Computed values

monoclinic BaCaSe4Sr2 in P2/m, No. 10, -3% [100] uniaxial strain, lateral dimensions fixed; PBEsol (remark: without LO-TO splitting); highest zone-center phonon frequency: 193 cm⁻¹